Calculated properties

compound	symmetry	system	method	result	experimental value
Ag₂Al₃	P3̄m1	-	DFT-PBEsol	minimum optical phonon frequency ω_min at the Γ point (imaginary modes negative) 69.88 cm⁻¹	-
TaAsO	P2₁/c	-	DFT-PBEsol	calculated band gap Eg 0.00 eV	-
diiron trioxide	R3̄c	under uniaxial strain of -3% in the [0001] direction	DFT-PBE	net magnetization 0.40 Bohr magnetons per atom	unstrained Fe2O3 (α (hematite), R-3c): saturation moment per atom 0.002 μB (in a saturating field, along perpendicular to [111], weak ferromagnetic moment of canted antiferromagnet)
IrPt	P-3m1	-	DFT-PBEsol	DOS within ~0.2 eV of EF 1.481 states/eV per atom	-